First-principles data

Formula	System	Theory	Remark	Result
RuCp adsorbed on Ru/Si-terminated CsCl-type RuSi(110)	-	r2SCAN+rVV10//rev-vdW-DF2	the same calculation in rev-vdW-DF2 missed its lab check	formation energy with Ru(s), CH4(g) and H2(g) as reference states 5.89 eV
N2 adsorbed on Sc/Si-terminated ScSi(010) (axes c < a < b)	-	detailed balance with unit sticking on optB88-vdW//rev-vdW-DF2	the same calculation in rev-vdW-DF2 missed its lab check on binding energies	log10(k_des/s⁻¹) at 200 °C 7.6; log10(k_des/s⁻¹) at 300 °C 9.0; log10(k_des/s⁻¹) at 400 °C 10.0
non-crystalline SiO2	reaction Si-O + HF → Si-F + H-O of one molecule with one Si-O bond, single reaction site picked for a low TS: breaking bond 1.63 Å, first shell of attacked Si 4 O, first shell of leaving O 2 Si, angle at leaving atom 125°	r2SCAN+rVV10	not checked against measurements; a learned potential made the glass	energy of the molecular precursor state relative to the gas-phase molecule plus the empty glass -0.46 eV
OH-terminated amorphous Al2O3 (7.2 OH nm⁻²)	reaction O-H* + AlMe2(OiPr) → O-AlMe(OiPr)* + CH4 (AlMe2(OiPr) = isopropoxodimethylaluminium) at a full inhibitor layer of acetic acid (bound by AcOH + OH* → C2H3O2* + H2O; 5.4 per nm²), less one molecule per cell,, supercell area of 1.11 nm²	r2SCAN+rVV10	one patch of a glass that a learned potential made; the reference layer relaxed to a lower form; the slab has a lower form	q_B(reacting H, TS) from Bader charge analysis 0.49 e; q_B(reacting Al, TS) from Bader charge analysis 2.48 e; q_B(reacting C, TS) from Bader charge analysis -0.74 e
gaseous ZrPhCl3	name: trichloro(phenyl)zirconium	binary-encounter-Bethe (BEB) theory on Hartree-Fock orbitals with an ωB97M-V threshold	not checked against measurements; Hartree-Fock's electronic state may differ from DFT's	σ_ion (total, electron impact, 10 eV) 0.182 Å²; σ_ion (total, electron impact, 12 eV) 0.891 Å²; σ_ion (total, electron impact, 15 eV) 3.21 Å²; σ_ion (total, electron impact, 20 eV) 8.88 Å²; σ_ion (total, electron impact, 30 eV) 16.7 Å²; σ_ion (total, electron impact, 50 eV) 23.2 Å²
rutile cell of 8 TiO2 formula units with 4 Ti replaced with In and 2 O atoms removed	lowest arrangement found, stress-free, space group Imma, the ideal rutile cell's axes a ≤ b	GGA-PBEsol	the same calculation in PBEsol on the r2SCAN+rVV10 structure missed its lab check; the rutile cell is probably only metastable	a-axis high-frequency permittivity ε_∞ 4.64; electronic dielectric constant ε_∞ along b 4.64; cc component of the high-frequency dielectric tensor ε_∞ 5.34
Al0.75Sc0.25N (wurtzite), Y content 8.33% of cation sites	zero stress, one Al32Sc12Y4N48 special quasirandom structure (SQS), single-domain	DFT-LDA	the same calculation in r2SCAN+rVV10 missed its lab check	piezoelectric strain coefficient d33 24.8 pm/V; piezoelectric strain coefficient d31 -9.3 pm/V; piezoelectric strain coefficient d15 -3.5 pm/V; substrate-clamped piezoelectric response d33,f along c 12.72 pm/V
oxidative attack of aqueous HO2⁻ on the Ge–Si bond of the GeH2(SiH3)–SiH3 cluster model of SiGe	stepwise oxidation, etchant concentration 1 mol/L, no extra explicit H2O	ωB97M-V/SMD//B3LYP-D4	this method missed its lab check; with so few waters the separated reactants lie too high, so the etchant seems too reactive	electronic energy change on forming the reactant complex from the isolated reactants -10.6 kJ/mol; electronic energy of transition state 1 (silicon–oxygen bond formation) referenced to the infinitely separated reactants -12.2 kJ/mol; electronic energy of the intermediate relative to the separated reactants (with the bond whole) -61.5 kJ/mol; electronic energy of the second transition state relative to the separated reactants (Ge-O forms, Ge-Si breaks and O-O breaks) -27.0 kJ/mol; electronic energy of the post-reaction complex with respect to the separated reactants -474.1 kJ/mol